Computed values

According to MS2, MgSc2Ir (space group P4/mmm) (+0.5% biaxial strain in the (110) plane) has a density of states within about 0.2 eV of the Fermi level of 0.562 states/eV per atom and a mean Fermi velocity of 4.185 10⁵ m/s.

At the rMS-RPBEl level, BaMnNiP2 (space group I-4m2) (+3% shear strain between [001] and [100]) shows a density of states within about 0.2 eV of the Fermi level of 0.398 states/eV per atom.

According to r²SCAN, AlPd₂Pt (space group Fmmm, orthorhombic) has a density of states within about 0.2 eV of the Fermi level of 0.555 states/eV per atom.

At the TASK level, NiZrAs (space group Cmcm, orthorhombic) (biaxially strained by -1.6% in the (001) plane) shows a density of states within about 0.2 eV of the Fermi level of 0.558 states/eV per atom.

At the r²SCAN level, GaCu₂Sr₂Ge₃ (space group Amm2, orthorhombic) shows a density of states within about 0.2 eV of the Fermi level of 0.379 states/eV per atom.

According to mBEEF, In₃CuNd (space group I4mm, tetragonal) has a density of states within about 0.2 eV of the Fermi level of 1.122 states/eV per atom, a spin polarisation near the Fermi level of 69.43 % and a largest spin moment on one atom of 3.103 μB.

At the BLYP level, LaIrCoO6 (space group P312) shows a density of states within about 0.2 eV of the Fermi level of 0.450 states/eV per atom, a spin polarisation near the Fermi level of 11.65 % and a largest spin moment on one atom of 1.083 μB.

According to AM05, Mg2Cd3InCu2 (space group C222) (on the lattice of Mg2Cd3AgCu2) (remark: doubtful) has a density of states within about 0.2 eV of the Fermi level of 0.374 states/eV per atom.

At the TASK level, VCa₂O₄ (space group I4/mmm, tetragonal) shows a density of states within about 0.2 eV of the Fermi level of 0.235 states/eV per atom, a spin polarisation near the Fermi level of 99.95 % and a largest spin moment on one atom of 1.067 μB.

According to HSE, Sn₄CuInNi₂ (space group P3̄m1, trigonal) (keeping the Ni₂PdCuSn₄ lattice) has a density of states within about 0.2 eV of the Fermi level of 0.332 states/eV per atom.

At the LDA (VWN) level, NiCo6Ge (space group P-6m2) shows a density of states within about 0.2 eV of the Fermi level of 1.238 states/eV per atom, a spin polarisation near the Fermi level of -65.78 % and a largest spin moment on one atom of 1.414 μB.

According to GGA-PBEsol, Mg3Y4Ag (space group P4/mmm) (-1% biaxial strain in the (110) plane) has a density of states within about 0.2 eV of the Fermi level of 1.050 states/eV per atom, an energy relative to the unstrained cell of 1.767 meV/atom and a mean in-plane stress, positive in tension of -1.085 GPa.

At the r²SCAN level, CoPtO₂ delafossite (-3% uniaxial strain parallel to [11̄00]) shows a density of states within about 0.2 eV of the Fermi level of 0.123 states/eV per atom, an energy relative to the unstrained cell of 8.698 meV/atom and a uniaxial stress, positive in tension of -9.396 GPa.

At the WC level, Ga (space group Pa3̄, cubic) (remark: doubtful) shows a density of states within about 0.2 eV of the Fermi level of 0.370 states/eV per atom.

At the PBEsol+SOC level, FeSi₂ (space group I4/mmm, tetragonal) shows a density of states within about 0.2 eV of the Fermi level of 0.873 states/eV per atom, a largest spin moment on one atom of 0.761 μB and a largest orbital moment on one atom, in size of 0.017 μB.

According to LDA, Sn₂GaAu₂ (space group Cmc2₁, orthorhombic) (+2.4% axial strain along [010] at fixed cross-section) has a density of states within about 0.2 eV of the Fermi level of 0.261 states/eV per atom.

At the BLYP level, Ni₂Pd₂CoMn (space group P2/m, monoclinic) shows a density of states within about 0.2 eV of the Fermi level of 1.065 states/eV per atom, a spin polarisation near the Fermi level of -24.97 % and a largest spin moment on one atom of 3.229 μB.

At the r2SCAN+rVV10 level, Sn₂CdHg₂S₅ (space group R3m, rhombohedral) shows a density of states within about 0.2 eV of the Fermi level of 0.176 states/eV per atom.

According to r²SCAN, Pd5Ag2Sb (space group I4/mmm) has a density of states within about 0.2 eV of the Fermi level of 0.419 states/eV per atom.

At the GGA-PBEsol level, CoRh₂ (space group C2/m, monoclinic) (+1.5% uniaxial strain parallel to [010]) shows a density of states within about 0.2 eV of the Fermi level of 1.415 states/eV per atom, a spin polarisation near the Fermi level of 11.78 %, a largest spin moment on one atom of 1.857 μB, an energy relative to the unstrained cell of 2.950 meV/atom and a uniaxial stress, positive in tension of 4.955 GPa.

According to HSE, ordered Ta₀.₅Nb₀.₅Mo (space group Pmmm, orthorhombic) ((010) plane strained biaxially by -3%, remaining dimensions unchanged) has a density of states within about 0.2 eV of the Fermi level of 0.532 states/eV per atom, a mean Fermi velocity of 7.974 10⁵ m/s, an energy relative to the unstrained cell of 49.75 meV/atom and a mean in-plane stress, positive in tension of -17.73 GPa.

According to optPBE-vdW, CrTi₂N (space group R3m, rhombohedral) has a density of states within about 0.2 eV of the Fermi level of 0.863 states/eV per atom, a mean Fermi velocity of 2.331 10⁵ m/s, a spin polarisation near the Fermi level of 6.42 % and a largest spin moment on one atom of 2.196 μB.

According to vdW-DF, Mo₄Al₂Nb₃ (space group P3̄m1, trigonal) (-1.5% uniaxial strain parallel to [11̄00]) has a density of states within about 0.2 eV of the Fermi level of 0.644 states/eV per atom.

At the HSE level, HfSc2Cu (space group P4/mmm) shows a density of states within about 0.2 eV of the Fermi level of 0.750 states/eV per atom.